When a Ga atom (bonded to 4 O; 3.12 Å from the defect) at interstitial H (charge -1; as H on metal; nearest metals Ga at 1.5 Å, Ga at 1.8 Å, Ga at 3.0 Å, Ga at 3.1 Å and Ga at 3.2 Å) in amorphous Ga-Zn-O with Ga:Zn = 5:1 is calculated with HSE06 on r²SCAN geometries (remark: such values missed their lab check; a learned potential made the glass; usually not the lowest form at this charge), the gallium-71 quadrupolar coupling C_Q is 32.0 MHz.